## GaSbO4 in P21/c
AFQMC results
cohesive energy: 4.571 eV per atom

## AlClBr2 in P1
AFQMC results
cohesive energy: 3.443 eV per atom

## AlB2P2Sb in P3m1, No. 156
AFQMC results
cohesive energy: 4.344 eV per atom

## Sr2SeS2 in C2/m, No. 12
AFQMC results
cohesive energy: 4.217 eV per atom

## B4P2BiSb in P-4m2
AFQMC results
cohesive energy: 4.389 eV per atom

## GeGaSbSe in P3m1, No. 156
AFQMC results
cohesive energy: 3.380 eV per atom

## CO2 in C2/c
AFQMC results
cohesive energy: 5.674 eV per atom

## SrCa2NAs in P4/mmm, No. 123
AFQMC results
cohesive energy: 3.719 eV per atom

## calcium zinc oxysulfide in P3m1, No. 156
AFQMC results
cohesive energy: 4.338 eV per atom

## B1 barium oxide
AFQMC results
cohesive energy: 5.112 eV per atom
experimental value: cohesive energy 983 kJ/mol (298 K, standard enthalpy of atomisation)

## CaSO2 in Aea2
AFQMC results
cohesive energy: 4.553 eV per atom

## copper aluminum disulfide in R-3m, No. 166
AFQMC results
cohesive energy: 4.237 eV per atom